First-principles data

- VNbO5 in Pm: DFT (PBEsol) formation energy -2.5 eV/atom
- BiSbSeTe2, isolated sheet: DFT (PBE) formation energy -0.2 eV/atom
- W2CGe in P63/mmc: DFT (r2SCAN) formation energy 0.2 eV/atom
- Cs2Ti6V2O17 in C2/m: PBE+U formation energy -3.1 eV/atom
- InAu2Sb3 in Imm2: DFT (PBE) formation energy 0.0 eV/atom
- TiTa2Nb3N6 in P3m1: PET-MAD-S 1.6 (machine-learned potential) formation energy -1.4 eV/atom
- Ca3V6Cu2Al in C2/m: DFT (PBE) formation energy 0.3 eV/atom
- Cs3HoBr6 in Fm-3m: DFT (PBEsol) formation energy -1.9 eV/atom
- spinel CuNi2S4: WC (remark: doubtful: it includes the strain energy of another functional's geometry) formation energy -0.4 eV/atom
- CuAl2Se4 in Fd-3m: SCAN (remark: doubtful: it includes the strain energy of another functional's geometry) formation energy -0.7 eV/atom
- TaMo3S8 in Imm2: r2SCAN+rVV10 (remark: doubtful: it includes the strain energy of another functional's geometry) formation energy -1.1 eV/atom
- BaMn2As2O8 in R-3: PBE+U formation energy -2.2 eV/atom
- Mg3Zn4O7 in R3m: DFT (PBE) formation energy -1.9 eV/atom
- ZnO (zinc oxide) in F-43m: WC formation energy -1.6 eV/atom; vs lab value: ZnO (zincite, P63mc): formation enthalpy -348.3 kJ/mol, or -1.805 eV/atom (298 K)
- Pb3CGe2 in I-4m2: DFT (PBE) formation energy 0.7 eV/atom
- Ca2Pb3Ge3 in P-4m2: DFT (PBEsol) formation energy -0.3 eV/atom